PBEsol ΔSCF on HSE06 geometries predicts that a Zn atom (bonded to 4 O at 1.88 to 2.13 Å; 3.4 Å from the defect's centre; 4.0 Å into the amorphous InGaZn4O7 from the interface) at N on O's site with added H (charge +5; spin moment 1 μB; 6.7 Å into the amorphous InGaZn4O7 from the interface) in a stack of non-crystalline Al$_2$O$_3$ layer over a non-crystalline InGaZn$_4$O$_7$ underlayer (remark: atoms' shifts narrowly missed their lab check; one small model of the interface; includes a wider rearrangement of the stack; an unsure alignment; atoms move off their sites) has an initial-state part of the defect-induced Zn 2p BE shift (same atom, with vs. without the defect) of 1.48 eV and a screening part of the defect-induced Zn 2p core-level shift (same atom, with vs. without the defect) of -0.13 eV.